Calculated properties

crystal & case & method & remark & electronic reaction energy [eV] & reaction free energy with each gas at 1 bar (200 °C) [eV] & reaction free energy with each gas at 1 bar (300 °C) [eV] & reaction free energy with each gas at 1 bar (400 °C) [eV] \\
\hline
reaction Ir(acac)(CO)2(g) + 27/2 O3(g) → Ir(s) + 7 CO2(g) + 27/2 O2(g) + 7/2 H2O(g) & acac: acetylacetonate & optB88-vdW//rev-vdW-DF2 & this method missed its lab check, putting depositions too far uphill & -46.82 & -52.97 & -54.29 & -55.58 \\
reaction Cu(acac)2(g) + 2 AlH3(N(CH3)3)(g) → Cu(s) + 2 AlH2(acac)(g) + 2 N(CH3)3(g) + H2(g) & acac: acetylacetonate & rev-vdW-DF2 & this method missed its lab check, putting depositions too far uphill & -3.36 & -4.78 & -5.05 & -5.32 \\
reaction 3/2 ScCp2Cl(g) + 11/2 SiH2I2(g) → ScSi(s) + 1/2 ScCl3(g) + 2 SiHI3(g) + 5/2 SiI2(g) + 15/2 C2H2(g) + 9/2 H2(g) & - & r²SCAN+rVV10//rev-vdW-DF2 & this method missed its lab check, putting depositions too far uphill & 23.31 & 15.12 & 13.61 & 12.08 \\
reaction Ru(PhEt)(chd)(g) + 37/2 O2(g) → Ru(s) + 14 CO2(g) + 9 H2O(g) & PhEt: ethylbenzene, chd: 1,3-cyclohexadiene & rev-vdW-DF2 & this method missed its lab check, putting depositions too far uphill & -76.82 & -78.53 & -78.98 & -79.44 \\
reaction Mo((CH3)3CN)2Cl2(g) + 2 Al(CH3)3(g) → Mo(s) + 2 Al(CH3)2Cl(g) + 2 CH3C(CH2)CH3(g) + 1/2 HCN(g) + 3/4 H2(g) + 3/4 N2(g) + 3/2 CH4(g) & - & RPBE//rev-vdW-DF2 & this method missed its lab check, putting depositions too far uphill & -0.39 & -3.80 & -4.43 & -5.06 \\
the reaction ZrCl4(g) + 2 SiH3CH3(g) → ZrSi2(s) + 2 CH4(g) + 4 HCl(g) & - & r²SCAN+rVV10//rev-vdW-DF2 & this method missed its lab check, putting depositions too far uphill & 2.88 & 1.40 & 1.09 & 0.77 \\
reaction 2 Al(CH3)3(g) + WO2Cl2(g) → W(s) + 2 AlCl(g) + 2 CO(g) + 3 H2(g) + 4 CH3(g) & - & rev-vdW-DF2 & this method missed its lab check, putting depositions too far uphill & 12.89 & 6.96 & 5.93 & 4.90 \\
the reaction Rh(EtCp)(chd)(g) + 14 H2O(g) → Rh(s) + C6H6(g) + 7 CO2(g) + 39/2 H2(g) & chd: 1,3-cyclohexadiene & r²SCAN+rVV10//rev-vdW-DF2 & this method missed its lab check, putting depositions too far uphill & 8.14 & -1.91 & -3.27 & -4.69 \\